Simulation summary

Calculations on the reaction C2H4(g) → C2H4* (addition to dangling bonds; one C atom bonds to each site) at the two atoms of one dimer (bare Ge and bare Ge) on otherwise Cl-terminated Ge(001)-(2×1) (2.56 nm² cell) with transition-state theory on rev-vdW-DF2//r2SCAN+rVV10 (remark: r2SCAN+rVV10 missed its lab check on barriers) yield a log10 of the rate coefficient in s⁻¹ for crossing the barrier out of the adsorbed state at 300 °C of 9.7, a log10 of the rate coefficient in s⁻¹ for crossing the barrier out of the adsorbed state at 400 °C of 10.1 and a log10 of the rate coefficient in s⁻¹ for crossing the barrier out of the adsorbed state at 500 °C of 10.4.
With transition-state theory on RPBE//r2SCAN+rVV10, we obtain for the reaction O-H* + O-PO(OMe)2* → (O)2PO(OMe)* + MeOH (later ligand exchange; following O-H* + PO(OMe)3 → O-PO(OMe)2* + MeOH; the grafted P is bonded to one O of the surface) on a-SiO2 (4.1 OH/nm²) (1.45 nm² cell) (remark: r2SCAN+rVV10 missed its lab check on barriers; one patch of a glass that a learned potential made) a log₁₀(k/s⁻¹) for barrier crossing at 100 °C of -20.3, a log₁₀(k/s⁻¹) for barrier crossing at 200 °C of -13.6, a log₁₀(k/s⁻¹) for barrier crossing at 300 °C of -9.3 and a log₁₀(k/s⁻¹) for barrier crossing at 400 °C of -6.3.
With transition-state theory on r2SCAN+rVV10, we obtain for the etch step *OH + *OH → *O + H2O(g) (H2O forming from OH and a neighbouring OH; once the site has reacted with 2 HF) on pristine amorphous Al2O3 (at a site with one O that starts bonded to H at 0.97, Al at 1.86 and Al at 1.87 Å, whose 0.97 Å bond breaks, 1.11 nm² cell) (remark: not checked against measurements; one patch of a glass that a learned potential made; the initial surface may have a lower form; the products lie above the transition state) a log10(k/s⁻¹) for barrier crossing at 25 °C of -12.7, a log10(k/s⁻¹) for barrier crossing at 250 °C of -1.6 and a log10(k/s⁻¹) for barrier crossing at 600 °C of 4.3.
With transition-state theory on rev-vdW-DF2//r2SCAN+rVV10, we obtain for the reaction MoOCl4 → MoOCl3* + Cl* (dissociative adsorption) on pristine Al(111) surface (1.10 nm² cell) (remark: r2SCAN+rVV10 missed its lab check on barriers; a lower path may exist; a structure isn't fully relaxed; the saddle may be that of another motion) a log10 of the rate coefficient in s⁻¹ for crossing the barrier out of the adsorbed state at 100 °C of 11.8, a log10 of the rate coefficient in s⁻¹ for crossing the barrier out of the adsorbed state at 200 °C of 11.9, a log10 of the rate coefficient in s⁻¹ for crossing the barrier out of the adsorbed state at 300 °C of 12.0 and a log10 of the rate coefficient in s⁻¹ for crossing the barrier out of the adsorbed state at 400 °C of 12.1.
Calculations on the reaction N-H* + TiBr4 → N-TiBr3* + HBr (first ligand exchange) on β-Si3N4(0001) terminated with 6.0 NH2 and 6.0 NH groups per nm² (1.50 nm² cell) with transition-state theory on rev-vdW-DF2//r2SCAN+rVV10 (remark: r2SCAN+rVV10 missed its lab check on barriers; a lower path may exist) yield a lg(k/s⁻¹) from an intermediate at 300 °C of 5.6 and a lg(k/s⁻¹) from an intermediate at 400 °C of 6.6.
Calculations on the etch step *RuO + *F → RuOF(g) (the Ru is an adatom, and takes F from the terrace) on Ru(10-10) bearing 1.1 terrace F per nm² (0.92 nm² cell) with transition-state theory on RPBE//r2SCAN+rVV10 (remark: not checked against measurements; its electronic state is in doubt; r2SCAN+rVV10's magnetism here may be an artefact; the products lie above the transition state) yield a log10 of the rate constant for crossing the barrier (in s⁻¹) at 25 °C of 6.0, a log10 of the rate constant for crossing the barrier (in s⁻¹) at 250 °C of 8.9 and a log10 of the rate constant for crossing the barrier (in s⁻¹) at 600 °C of 10.4.
Calculations on the reaction ZnEt* → Zn* + Et* (further dissociation; following ZnEt2 → ZnEt* + Et*; the grafted Zn is bonded to three Cu of the surface) on pristine Cu(111) surface (0.88 nm² cell) with transition-state theory on RPBE//r2SCAN+rVV10 (remark: not checked against measurements; other bonds change too) yield a log10 of the rate constant in s⁻¹ at 100 °C of -5.2, a log10 of the rate constant in s⁻¹ at 200 °C of -1.5, a log10 of the rate constant in s⁻¹ at 300 °C of 0.9 and a log10 of the rate constant in s⁻¹ at 400 °C of 2.6.
Calculations on the etch step (*Ge)2(*GeH)Si(OH) + HF(g) + H2O(g) → (*Ge)2SiF(OH) + *GeH2 + H2O(g) (HF breaking the Si-Ge dimer bond, with H2O as the proton's relay) on (100)-oriented Si0.5Ge0.5 with every surface dimer passivated as Si–OH and Ge–H, on alternate sides of the dimer row (at the Si that starts bonded to O at 1.66, Ge at 2.39, Ge at 2.39 and Ge at 2.46 Å, whose 2.46 Å bond breaks, 1.22 nm² cell) with transition-state theory on RPBE//r2SCAN+rVV10 (remark: r2SCAN+rVV10 missed its lab check on barriers; one random arrangement of the alloy; this method's largest rise lies between other states) yield a common logarithm of the rate coefficient in s⁻¹ for crossing the barrier from the adsorbed state at 25 °C of -8.2, a common logarithm of the rate coefficient in s⁻¹ for crossing the barrier from the adsorbed state at 250 °C of -0.3 and a common logarithm of the rate coefficient in s⁻¹ for crossing the barrier from the adsorbed state at 600 °C of 3.8.
With transition-state theory on RPBE//r2SCAN+rVV10, we obtain for the reaction H2O → OH* + H* (dissociative adsorption) on bare wurtzite ZnO(10-10) (1.34 nm² cell) (remark: r2SCAN+rVV10 missed its lab check on barriers; a higher saddle may lie on the way; a lower path may exist) a common logarithm of the rate coefficient in s⁻¹ for reaction from the adsorbed state at T = 100 °C of 7.6, a common logarithm of the rate coefficient in s⁻¹ for reaction from the adsorbed state at T = 200 °C of 8.9, a common logarithm of the rate coefficient in s⁻¹ for reaction from the adsorbed state at T = 300 °C of 9.7 and a common logarithm of the rate coefficient in s⁻¹ for reaction from the adsorbed state at T = 400 °C of 10.2.
Calculations on the reaction O-H* + O-GaMe2* → (O)2GaMe* + CH4 (later ligand exchange; following O-H* + GaMe3 → O-GaMe2* + CH4; the grafted Ga is bonded to one O and one OH of the surface) on Si(100)-2×1 saturated with coadsorbed OH and H (one pair per dimer, all OH on one side of the row) (1.18 nm² cell) with transition-state theory on rev-vdW-DF2//r2SCAN+rVV10 (remark: r2SCAN+rVV10 missed its lab check on barriers) yield a log₁₀(k/s⁻¹) for barrier crossing at 100 °C of -0.3, a log₁₀(k/s⁻¹) for barrier crossing at 200 °C of 2.4, a log₁₀(k/s⁻¹) for barrier crossing at 300 °C of 4.2 and a log₁₀(k/s⁻¹) for barrier crossing at 400 °C of 5.4.
Calculations on the reaction O-Sn(NMe2)3* + O3 → O-Sn(NMe2)2(NMeCH2-OOOH)* (oxidant's insertion; following O-H* + Sn(NMe2)4 → O-Sn(NMe2)3* + HNMe2; the grafted Sn is bonded to one O and one OH of the surface) on hydroxylated rutile SnO2 (110) surface with terminal and bridging OH densities of 4.7 and 4.7 nm⁻² respectively (1.29 nm² cell) with transition-state theory on r2SCAN+rVV10 (remark: not checked against measurements; one determinant describes ozone poorly; sensitive to the slab's thickness; the starting surface has a lower form) yield a base-10 logarithm of the rate constant (s⁻¹) at 100 °C, with an intermediate as the initial state of 8.3, a base-10 logarithm of the rate constant (s⁻¹) at 200 °C, with an intermediate as the initial state of 9.0, a base-10 logarithm of the rate constant (s⁻¹) at 300 °C, with an intermediate as the initial state of 9.4 and a base-10 logarithm of the rate constant (s⁻¹) at 400 °C, with an intermediate as the initial state of 9.7.
Calculations on the reaction O-Ta(NtBu)(NEt2)2* + H2O → O-Ta(NtBu)(NEt2)(OH)* + HNEt2 (co-reactant's ligand exchange; following O-H* + Ta(NtBu)(NEt2)3 → O-Ta(NtBu)(NEt2)2* + HNEt2; the grafted Ta is bonded to one O and one OH of the surface) on hydroxylated (0001) surface of hexagonal La2O3 with 10.0 OH groups per nm² (1.20 nm² cell) with transition-state theory on RPBE//r2SCAN+rVV10 (remark: r2SCAN+rVV10 missed its lab check on barriers; the barrier may be largely the molecule's release from another site) yield a log10 of the rate coefficient in s⁻¹ for crossing the barrier out of the adsorbed state at 100 °C of 8.1.
With transition-state theory on r2SCAN+rVV10, we obtain for the reaction Cl* + H* → HCl(g) (recombinative desorption) at two top atoms that face each other across a trough (In-Cl and P-H) on otherwise clean InP(110) surface (1.47 nm² cell) (remark: this method missed its lab check on barriers; the products lie above the transition state; the saddle may be that of another motion) a log10 of the rate constant in s⁻¹ at 400 °C of 6.2, a log10 of the rate constant in s⁻¹ at 550 °C of 7.6 and a log10 of the rate constant in s⁻¹ at 700 °C of 8.6.
Calculations on the reaction O-InEt2* + H2O → O-InEt(OH)* + C2H6 (co-reactant's ligand exchange; following O-H* + InEt3 → O-InEt2* + C2H6; the grafted In is bonded to two O of the surface) on a-InGaZnO4 (6.9 OH/nm²) (1.16 nm² cell) with transition-state theory on r2SCAN+rVV10 (remark: this method missed its lab check on barriers; one patch of a glass that a learned potential made; other bonds change too; the barrier may be largely the molecule's release from another site) yield a common logarithm of the rate coefficient in s⁻¹ for reaction from the adsorbed state at T = 400 °C of 3.3.
With transition-state theory on r2SCAN+rVV10, we obtain for the reaction NH3(g) → NH2* + H* (dissociative adsorption; NH2 goes to the Ga atom and H to the N atom) at two bonded surface atoms (bare Ga and bare N) on clean GaN(10-10) with one Mg atom substituted at the nearest same-type surface site not bonded to the reaction site (1.32 nm² cell) (remark: this method missed its lab check on barriers; the adsorbed state is at another site) a log10 of the rate coefficient in s⁻¹ for crossing the barrier out of the adsorbed state at 700 °C of 9.0, a log10 of the rate coefficient in s⁻¹ for crossing the barrier out of the adsorbed state at 900 °C of 9.8 and a log10 of the rate coefficient in s⁻¹ for crossing the barrier out of the adsorbed state at 1100 °C of 10.3.
With transition-state theory on ωB97M-V//r2SCAN+rVV10, we obtain for the ligand transfer F* + ZrCl4 → Cl* + ZrFCl3, which hands Cl to a top La atom (originally bonded to 9 F) on LaF3(0001) facet (1.33 nm² cell) (remark: r2SCAN+rVV10 missed its lab check on barriers; a higher saddle may lie on the way; a lower path may exist; the products lie above the transition state) a log10 of the unimolecular rate constant in s⁻¹ at 150 °C, adsorbed state to transition state of 5.4, a log10 of the unimolecular rate constant in s⁻¹ at 250 °C, adsorbed state to transition state of 6.7 and a log10 of the unimolecular rate constant in s⁻¹ at 350 °C, adsorbed state to transition state of 7.6.
Calculations on the reaction ZnEt* → Zn* + Et* (further dissociation; following ZnEt2 → ZnEt* + Et*; the grafted Zn is bonded to three W of the surface) on pristine W(110) surface (1.13 nm² cell) with transition-state theory on r2SCAN+rVV10 (remark: not checked against measurements; the saddle may be that of another motion) yield a log10 of the rate constant in s⁻¹ at 100 °C of 8.7, a log10 of the rate constant in s⁻¹ at 200 °C of 9.3, a log10 of the rate constant in s⁻¹ at 300 °C of 9.8 and a log10 of the rate constant in s⁻¹ at 400 °C of 10.1.
With transition-state theory on RPBE//r2SCAN+rVV10, we obtain for the etch step *TaO + *F → TaOF(g) (the Ta is an adatom, and takes F from the terrace) on Ta(110) with 3.3 F per nm² on its terrace (1.23 nm² cell) (remark: not checked against measurements; a higher saddle may lie on the way; the products lie above the transition state) a log10 of the rate constant for crossing the barrier (in s⁻¹) at 25 °C of 2.8, a log10 of the rate constant for crossing the barrier (in s⁻¹) at 250 °C of 7.1 and a log10 of the rate constant for crossing the barrier (in s⁻¹) at 600 °C of 9.3.
With transition-state theory on HSE06-D3(BJ)//r2SCAN+rVV10, we obtain for the ligand transfer O* + SOF2 → O-SOF* + F*, which hands F to a top Hf atom (originally bonded to 6 O) on clean monoclinic HfO2(-111) surface (1.31 nm² cell) (remark: not checked against measurements) a log10 of the unimolecular rate constant in s⁻¹ at 150 °C, adsorbed state to transition state of 11.9, a log10 of the unimolecular rate constant in s⁻¹ at 250 °C, adsorbed state to transition state of 12.1 and a log10 of the unimolecular rate constant in s⁻¹ at 350 °C, adsorbed state to transition state of 12.1.
With transition-state theory on rev-vdW-DF2//r2SCAN+rVV10, we obtain for the reaction HfCl4 → HfCl3* + Cl* (dissociative adsorption) on clean monoclinic WO3(001) (1.08 nm² cell) (remark: r2SCAN+rVV10 missed its lab check on barriers; the saddle may be that of another motion; this method's largest rise lies between other states) a log10 of the rate coefficient in s⁻¹ for crossing the barrier out of the adsorbed state at 100 °C of 5.9, a log10 of the rate coefficient in s⁻¹ for crossing the barrier out of the adsorbed state at 200 °C of 7.2, a log10 of the rate coefficient in s⁻¹ for crossing the barrier out of the adsorbed state at 300 °C of 8.0 and a log10 of the rate coefficient in s⁻¹ for crossing the barrier out of the adsorbed state at 400 °C of 8.6.
With transition-state theory on rev-vdW-DF2//r2SCAN+rVV10, we obtain for the etch step *NH + HCl(g) → Cl (on 2 Mo) + *NH-H (HCl splitting its H-Cl bond; once the site has reacted with 1 HCl) on clean β-Mo2N(001) (1.44 nm² cell) (remark: not checked against measurements; a barrierless path may exist; a higher saddle may lie on the way; a lower path may exist; its electronic state is in doubt; r2SCAN+rVV10's magnetism here may be an artefact; the saddle covers only a later part of the step; the surface is metastable, as it has a lower form) a log10(k [s⁻¹]) from the initial minimum at 25 °C of -11.3, a log10(k [s⁻¹]) from the initial minimum at 250 °C of -0.9 and a log10(k [s⁻¹]) from the initial minimum at 600 °C of 4.6.
Calculations on the reaction SiH2Cl* + H* → SiH2* + HCl(g) (elimination from an adsorbed fragment; the group's Cl leaves with the other site's H, and its Si atom bonds to that site) at an atom of a step's edge and a top atom bonded to it (C-SiH2Cl and Si-H) on otherwise H-covered 4H-SiC(0001) with bilayer steps (2.62 nm² cell) with transition-state theory on HSE06-D3(BJ)//r2SCAN+rVV10 (remark: not checked against measurements; the reference surface relaxed to a lower form) yield a log10 of the rate constant in s⁻¹ at 1100 °C of 3.9, a log10 of the rate constant in s⁻¹ at 1350 °C of 5.5 and a log10 of the rate constant in s⁻¹ at 1600 °C of 6.7.
With transition-state theory on r2SCAN+rVV10, we obtain for the etch step *Co + *F → CoF(g) (the Co is an adatom, and takes F from the terrace) on Co(0001) with 1.2 F per nm² on its terrace (0.84 nm² cell) (remark: not checked against measurements; the products lie above the transition state) a base-10 logarithm of the forward rate constant in s⁻¹ at 25 °C, with an intermediate as the initial state of 7.6, a base-10 logarithm of the forward rate constant in s⁻¹ at 250 °C, with an intermediate as the initial state of 9.9 and a base-10 logarithm of the forward rate constant in s⁻¹ at 600 °C, with an intermediate as the initial state of 11.2.
Calculations on the reaction PH2C(CH3)3(g) → PHC(CH3)3* + H* (dissociative adsorption; PHC(CH3)3 goes to the Ga atom and H to the P atom) at two bonded surface atoms (bare Ga and bare P) on adsorbate-free GaP(110) (1.25 nm² cell) with transition-state theory on HSE06-D3(BJ)//r2SCAN+rVV10 (remark: r2SCAN+rVV10 missed its lab check on barriers) yield a common logarithm of the rate coefficient in s⁻¹ for reaction from the adsorbed state at T = 400 °C of 3.2, a common logarithm of the rate coefficient in s⁻¹ for reaction from the adsorbed state at T = 550 °C of 5.0 and a common logarithm of the rate coefficient in s⁻¹ for reaction from the adsorbed state at T = 700 °C of 6.3.
With transition-state theory on RPBE//r2SCAN+rVV10, we obtain for the reaction H* + H* → H2(g) (recombinative desorption) at two bonded surface atoms (Ga-H and N-H) on (10-10)-oriented GaN with an otherwise clean surface and +1.5% in-plane biaxial strain (1.35 nm² cell) (remark: r2SCAN+rVV10 missed its lab check on barriers) a log10 of the rate constant in s⁻¹ at 700 °C of 1.8, a log10 of the rate constant in s⁻¹ at 900 °C of 3.8 and a log10 of the rate constant in s⁻¹ at 1100 °C of 5.2.
With transition-state theory on rev-vdW-DF2//r2SCAN+rVV10, we obtain for the reaction W(CO)5* → W(CO)4* + CO* (further dissociation; following W(CO)6 → W(CO)5* + CO*; the grafted W is bonded to four Pt of the surface) on pristine Pt(111) surface (1.07 nm² cell) (remark: not checked against measurements; its electronic state is in doubt) a log10 of the rate constant in s⁻¹ at 100 °C of 9.8, a log10 of the rate constant in s⁻¹ at 200 °C of 10.5, a log10 of the rate constant in s⁻¹ at 300 °C of 10.9 and a log10 of the rate constant in s⁻¹ at 400 °C of 11.2.
With transition-state theory on ωB97M-V//r2SCAN+rVV10, we obtain for the reaction WF6 → WF5* + F* (dissociative adsorption) on pristine MgO(100) surface (1.41 nm² cell) (remark: r2SCAN+rVV10 missed its lab check on barriers) a log10 of the rate coefficient in s⁻¹ for crossing the barrier out of the adsorbed state at 100 °C of -4.3, a log10 of the rate coefficient in s⁻¹ for crossing the barrier out of the adsorbed state at 200 °C of -0.5, a log10 of the rate coefficient in s⁻¹ for crossing the barrier out of the adsorbed state at 300 °C of 1.9 and a log10 of the rate coefficient in s⁻¹ for crossing the barrier out of the adsorbed state at 400 °C of 3.7.
With transition-state theory on r2SCAN+rVV10, we obtain for the ligand transfer Cl* + SiI(CH3)3 → I* + SiCl(CH3)3, which hands I to a top Mg atom (originally bonded to 5 Cl) on MgCl2(10-14) facet (1.56 nm² cell) (remark: this method missed its lab check on barriers) a log10 of the unimolecular rate constant in s⁻¹ at 150 °C, adsorbed state to transition state of -1.7, a log10 of the unimolecular rate constant in s⁻¹ at 250 °C, adsorbed state to transition state of 1.0 and a log10 of the unimolecular rate constant in s⁻¹ at 350 °C, adsorbed state to transition state of 2.8.
With transition-state theory on RPBE//r2SCAN+rVV10, we obtain for the reaction N2H4(g) → N2H3* + H* (dissociative adsorption; N2H3 goes to the Al adatom and H to the N rest atom) at an adatom and the nearest rest atom (bare Al and bare N) on clean AlN(000-1)-2×2 with Al adatoms (1.00 nm² cell) (remark: r2SCAN+rVV10 missed its lab check on barriers) a log10 of the rate coefficient in s⁻¹ for crossing the barrier out of the adsorbed state at 1100 °C of 10.9, a log10 of the rate coefficient in s⁻¹ for crossing the barrier out of the adsorbed state at 1350 °C of 11.1 and a log10 of the rate coefficient in s⁻¹ for crossing the barrier out of the adsorbed state at 1600 °C of 11.3.
Calculations on the reaction SiCl3* → SiCl2* + Cl* (further dissociation; following Si2Cl6 → SiCl3* + SiCl3*; the grafted Si is bonded to no atom of the surface; SiCl3 = trichlorosilyl) on pristine TiN(100) surface (1.16 nm² cell) with transition-state theory on RPBE//r2SCAN+rVV10 (remark: not checked against measurements; its electronic state is in doubt) yield a log10 of the rate constant in s⁻¹ at 100 °C of 2.6, a log10 of the rate constant in s⁻¹ at 200 °C of 4.8, a log10 of the rate constant in s⁻¹ at 300 °C of 6.3 and a log10 of the rate constant in s⁻¹ at 400 °C of 7.3.
With transition-state theory on r2SCAN+rVV10, we obtain for the reaction C(CH3)3* → H* + CH2C(CH3)2(g) (β-hydride elimination; the group's β H atom goes to a surface Ga atom that is two bonds from its site) at the two atoms of one dimer (Ga-C(CH3)3 and bare As) on otherwise clean c(4×4)α-reconstructed GaAs(001) (the dimer is the middle one of its block, 1.28 nm² cell) (remark: not checked against measurements) a log10 of the rate constant in s⁻¹ at 400 °C of 0.6, a log10 of the rate constant in s⁻¹ at 550 °C of 2.9 and a log10 of the rate constant in s⁻¹ at 700 °C of 4.5.
Calculations on the ligand transfer F* + Hacac → acac* + HF, which hands acac to a top Al atom (originally bonded to 5 F) on amorphous AlF3 (a-AlF3) (1.39 nm² cell) with transition-state theory on rev-vdW-DF2//r2SCAN+rVV10 (remark: r2SCAN+rVV10 missed its lab check on barriers; a higher saddle may lie on the way; a lower path may exist; one site of one small amorphous model; the barrier may be largely the molecule's release from another site; the products lie above the transition state) yield a log10 of the unimolecular rate constant in s⁻¹ at 150 °C, adsorbed state to transition state of -4.1, a log10 of the unimolecular rate constant in s⁻¹ at 250 °C, adsorbed state to transition state of -0.7 and a log10 of the unimolecular rate constant in s⁻¹ at 350 °C, adsorbed state to transition state of 1.6.